{"formula": "a-InGaZnO₄ at a low density of 5.53 g/cm³", "case": "O atom (bonded to 1 Ga and 3 Zn; 3.80 Å from the defect) at an O vacancy holding two H (charge 0; as two H on metals; the missing O was bonded to 1 In, 1 Ga and 1 Zn; nearest metals Zn at 2.6 Å, In at 2.6 Å, Ga at 2.7 Å, Zn at 2.9 Å and Zn at 3.2 Å)", "xc": "r2SCAN meta-GGA", "remark": "not checked against measurements; a learned potential made the glass; with the core hole its sign may differ", "initial-state O 1s binding-energy shift (relative to its element's mean in the defect-free film) [eV]": 0.88, "initial-state O 1s binding-energy shift (relative to the same atom without the defect) [eV]": 0.36}